DFT results

amorphous ternary oxide containing indium and zinc in a mole ratio of 1 to 2, O atom (bonded to 2 In and 2 Zn; 2.97 Å from the defect) at interstitial H (charge +1; as a hydroxyl; nearest metals Zn at 2.4 Å, Zn at 2.5 Å, Zn at 2.5 Å, In at 2.6 Å and Zn at 2.6 Å) | r2SCAN (remark: such values missed their lab check; a learned potential made the glass) | ¹⁷O quadrupolar coupling constant C_Q 2.29 MHz | η (EFG) 0.42
amorphous ternary oxide containing gallium and zinc in a mole ratio of 1 to 1, O atom (bonded to 2 Ga and 1 Zn at 1.80 to 1.98 Å), defect-free, quenched sample 4 | HSE06 on r2SCAN geometries (remark: such values missed their lab check; a learned potential made the glass) | ¹⁷O quadrupolar coupling constant C_Q 4.79 MHz
glassy Ga2O3, O atom (bonded to 3 Ga at 1.82 to 2.18 Å), defect-free, quenched sample 7 | HSE06 on r2SCAN geometries (remark: such values missed their lab check; a learned potential made the glass; the sign means little, as η is near 1) | ¹⁷O quadrupolar coupling constant C_Q 5.28 MHz
amorphous ternary oxide containing gallium and zinc in a mole ratio of 5 to 1, O atom (bonded to 3 Ga at 1.86 to 1.91 Å) (the higher in coupling of 2 such), defect-free, quenched sample 3 | r2SCAN (remark: such values missed their lab check; a learned potential made the glass) | ¹⁷O quadrupolar coupling constant C_Q 6.33 MHz | η (EFG) 0.14
amorphous ternary oxide containing indium and zinc in a mole ratio of 2 to 1, O atom (bonded to 2 In and 2 Zn; 2.96 Å from the defect) at interstitial H (charge -1; as a hydroxyl; nearest metals Zn at 2.4 Å, Zn at 2.6 Å, In at 2.7 Å, In at 2.8 Å and In at 2.8 Å) | LAK on r2SCAN geometries (remark: such values missed their lab check; a learned potential made the glass; it may ionize in a larger cell; metals trap two of the electrons, and in HSE06 such forms are almost never as stable as charge +1; the sign means little, as η is near 1) | ¹⁷O quadrupolar coupling constant C_Q -1.96 MHz
amorphous In-Ga-Zn oxide (In:Ga:Zn = 2:1:3), O atom (bonded to 2 In and 2 Zn; 3.64 Å from the defect) at interstitial H (charge +1; as a hydroxyl; nearest metals Zn at 2.4 Å, Zn at 2.5 Å, In at 2.5 Å, Ga at 2.7 Å and In at 2.7 Å) | r2SCAN (remark: such values missed their lab check; a learned potential made the glass; includes a lasting rearrangement of the glass; the sign means little, as η is near 1) | ¹⁷O quadrupolar coupling constant C_Q 2.26 MHz | η (EFG) 0.96
a-In–Ga–Zn–O with cation ratio In:Ga:Zn = 1:3:2, O atom (bonded to 1 In, 1 Ga and 1 Zn; 2.98 Å from the defect) at interstitial H (charge -1; as H on metal; nearest metals Ga at 1.8 Å, Zn at 1.8 Å, Zn at 2.8 Å, In at 2.9 Å and Ga at 3.1 Å) | r2SCAN (remark: such values missed their lab check; a learned potential made the glass; usually not the lowest form at this charge) | ¹⁷O quadrupolar coupling constant C_Q 5.28 MHz | η (EFG) 0.84
a-In–Ga–Zn–O with cation ratio In:Ga:Zn = 1:1:4, O atom (bonded to 4 Zn; 2.86 Å from the defect) at an O vacancy with one H 3.8 Å away (charge -1; as H on metal; the missing O was bonded to 1 In, 1 Ga and 2 Zn; the metals nearest to the vacant site are Zn at 1.6 Å, In at 1.6 Å, Zn at 2.1 Å, Zn at 2.4 Å and Ga at 2.9 Å) | r2SCAN (remark: such values missed their lab check; a learned potential made the glass; it may ionize in a larger cell; metals trap two of the electrons, and in HSE06 such forms are almost never as stable as charge +1) | ¹⁷O quadrupolar coupling constant C_Q -2.54 MHz | η (EFG) 0.62
amorphous In-Ga-Zn oxide (In:Ga:Zn = 1:2:1), O atom (bonded to 2 Ga and 1 Zn; 2.64 Å from the defect) at an O vacancy holding two H (charge 0; as two H on metals; the missing O was bonded to 2 In, 1 Ga and 1 Zn; nearest metals Zn at 2.1 Å, In at 2.2 Å, Ga at 2.3 Å, In at 2.4 Å and In at 3.3 Å) | LAK on r2SCAN geometries (remark: such values missed their lab check; a learned potential made the glass) | ¹⁷O quadrupolar coupling constant C_Q 5.76 MHz
non-crystalline InGaZnO4 formed by cooling at 3 kelvin per picosecond, O atom (bonded to 1 In, 2 Ga and 1 Zn; 2.93 Å from the defect) at an O vacancy with one H 2.9 Å away (charge -1; as H on metal; the missing O was bonded to 3 In; the metals nearest to the vacant site are In at 1.9 Å, In at 1.9 Å, In at 2.0 Å, Zn at 2.9 Å and Ga at 3.5 Å) | HSE06 on r2SCAN geometries (remark: such values missed their lab check; a learned potential made the glass; metals trap two of the electrons, and in HSE06 such forms are almost never as stable as charge +1; includes a lasting rearrangement of the glass) | ¹⁷O quadrupolar coupling constant C_Q 3.48 MHz
a-In–Ga–Zn–O with cation ratio In:Ga:Zn = 3:1:1, O atom (bonded to 2 In and 1 Zn; 3.30 Å from the defect) at interstitial H (charge -1; as H on metal; nearest metals In at 1.8 Å, In at 1.9 Å, In at 3.1 Å, In at 3.3 Å and Ga at 3.4 Å) | HSE06 on r2SCAN geometries (remark: such values missed their lab check; a learned potential made the glass; usually not the lowest form at this charge) | ¹⁷O quadrupolar coupling constant C_Q 3.52 MHz
amorphous ternary oxide containing indium and zinc in a mole ratio of 5 to 1, O atom (bonded to 4 In at 2.14 to 2.35 Å), defect-free, quenched sample 7 | HSE06 on r2SCAN geometries (remark: such values missed their lab check; a learned potential made the glass) | ¹⁷O quadrupolar coupling constant C_Q 3.67 MHz
amorphous In-Ga oxide (In:Ga = 2:1), O atom (bonded to 4 In at 2.16 to 2.21 Å), defect-free, quenched sample 8 | r2SCAN (remark: such values missed their lab check; a learned potential made the glass) | ¹⁷O quadrupolar coupling constant C_Q -1.98 MHz | η (EFG) 0.42
amorphous In-Zn oxide (In:Zn = 1:5), O atom (bonded to 4 Zn at 1.97 to 2.03 Å), defect-free, quenched sample 3 | HSE06 on r2SCAN geometries (remark: such values missed their lab check; a learned potential made the glass) | ¹⁷O quadrupolar coupling constant C_Q -2.29 MHz
amorphous In-Ga-Zn oxide (In:Ga:Zn = 2:3:1), O atom (bonded to 1 In, 1 Ga and 2 Zn; 2.79 Å from the defect) at interstitial H (charge -1; as H on metal; nearest metals Zn at 1.7 Å, Zn at 2.0 Å, In at 2.4 Å, In at 2.8 Å and Ga at 3.6 Å) | HSE06 on r2SCAN geometries (remark: such values missed their lab check; a learned potential made the glass; usually not the lowest form at this charge; includes a lasting rearrangement of the glass) | ¹⁷O quadrupolar coupling constant C_Q -2.24 MHz
a-In–Ga–Zn–O with cation ratio In:Ga:Zn = 3:2:1, O atom (bonded to 2 In and 1 Ga at 1.84 to 2.16 Å), defect-free, quenched sample 4 | r2SCAN (remark: such values missed their lab check; a learned potential made the glass) | ¹⁷O quadrupolar coupling constant C_Q 3.65 MHz | η (EFG) 0.83